Simulation summary

non-crystalline Si$_{20.2}$Al$_{9.4}$Y$_{4.1}$Mg$_{3.7}$O$_{58.8}$N$_{3.8}$ was studied in a learned potential, where its volumetric mass density equals 2.844 g/cm3, its total atomic number density equals 75.400 atoms/nm³ and its coordination number averaged over all cations equals 4.421.